Computed values

[DFT (r2SCAN)] HfRb2F6 [P-3m1]: electron DOS mass mde = 0.82 mₑ, effective conduction band density of states (300 K) = 1.9e+19 cm^-3, energy separation to the next conduction band = 0.25 eV, mh* = 14 mₑ, hole density-of-states effective mass = 30 mₑ, effective density of states in the valence band at 300 K = 4.1e+21 cm^-3
[DFT (r2SCAN)] Ni5ScB2 [Immm]: Sc 3d projected DOS at the Fermi level (states/eV per Sc atom) = 0.66, Ni 3d projected DOS at the Fermi level (states/eV per Ni atom) = 0.56, B 2p projected DOS at the Fermi level (states/eV per B atom) = 0.30
[DFT (r2SCAN)] Mo2Nb2Zr [Cmcm]: volume-normalised absorption cross-section of a small spherical particle in water over 400–700 nm = 12 μm²/μm³, volume-normalised absorption cross-section of a small spherical particle in water over 700–1350 nm = 4.2 μm²/μm³
[r2SCAN+U] FeKGe2O6 [C2/c]: mean atomic volume = 12.6 Å3/atom